Calculated properties

crystal  symmetry  case  measured  method  remark  result
Mn3Sn  P63/mmc  (0001) surface, 4.2 Å film  -  PBEsol  -  net magnetization 2.08 μB per atom
monoclinic HfPt2Se3S2Te  Cm, no. 8  -  -  PET-OMAD-S (machine-learned potential)  doubtful: it includes the strain energy of another functional's geometry  energy of mixing ΔE_mix (reference states: HfPt2Se5Te and HfPt2S5Te, both in space group Cm) -5.271 meV atom⁻¹
cubic zirconium oxysulfide  -  -  -  r2SCAN  -  longitudinal wave velocity of the polycrystalline aggregate 6.685 km/s; speed of sound (shear waves, polycrystal) 3.440 km/s; elastic Debye temperature θD 458.8 K
orthorhombic tridymite (silica)  C222_1, no. 20  (1 1 0) slab, 13.2 Å thick film  SiO2 (amorphous): electron affinity = 0.9 eV (300 K, approximate)  revPBE  -  electron affinity χ 4.31 eV
InGe14Si3  P31m  middle pair  -  MACE-MPA-0 (machine-learned potential)  doubtful: the cell, or its vacuum, may be too small for this result  defect–defect interaction energy (negative if attractive) -0.081 eV
monoclinic ordered Hf0.5Zr0.5S2  C2/m, no. 12  isolated sheet, 1L nanosheet  -  PBE+D3(BJ)  -  cleavage energy Ecl 0.40 J m⁻²
In2Ga4PAs5  Pm  Ge substituting for In (next to 2 As and 2 P), 1 in 4  -  MACE-MPA-0 (machine-learned potential)  -  energy of substitution 0.90 eV
alpha-tungsten diphosphide(1 0 0) surface  -  14.9 Å thick film  -  PBE  -  mean nearest-neighbour (NN) spacing 2.416 angstrom; distance between the top and bottom atomic planes of the slab 13.23 angstrom; minimum distance between any two atoms 2.215 angstrom